LDA gives the (001) surface of rock-salt CrN [Fm-3m] (6.1 Å film) (remark: not the ground state) an electron work function of 4.01 eV.

GGA-PBEsol predicts that substitutional Zr on the Co site (Zr_{Co}) in full-Heusler Co2MnSi (on 1 of 16 sublattice sites) has an electronic density of states near the Fermi level (within about 0.4 eV) of 0.498 states/eV per atom, a near-E_F spin polarization of 22.26 %, a total magnetization of the cell of 37.18 μB and a maximum site-projected spin moment of 2.893 μB.

mBEEF gives the CrSbS3(001) surface [Pnma, No. 62] (film 18.8 angstroms in thickness) an EA of 4.39 eV.

r2SCAN+rVV10 gives a (110) slab of vanadium nickel germanide VNiGe [Pnma, No. 62] (film 7.7 angstroms in thickness) an electron work function of 4.38 eV.

GGA-PBEsol predicts that substitutional Hf on the Nb site (Hf_{Nb}) (8-fold site) in intermetallic Nb5W4 [I4/mmm, No. 139] (on 1 of 15 sublattice sites) has an electronic density of states near the Fermi level (within about 0.4 eV) of 0.814 states/eV per atom.

GGA-PBEsol predicts that intermetallic Ag2Cu7 [Immm, No. 71] has a Debye temperature Θ_D from the average sound velocity of 280.9 K.

GGA-PBEsol predicts that a film, in (11-20) orientation, of intermetallic BaRhCu2 (roughly 8 angstroms thick, using the ordered phase's crystallographic axes) has an electron work function of 3.44 eV.

GGA-PBEsol predicts that Sn substituting for Al (next to 6 Al, 4 Fe and 4 Ni) in Fe2NiAl3 [P4/mmm] (1 in 12) has an electronic density of states near the Fermi level (within about 0.4 eV) of 0.801 states/eV per atom, a near-E_F spin polarization of -30.63 %, a total magnetization of the cell of 2.892 μB and a maximum site-projected spin moment of 0.433 μB.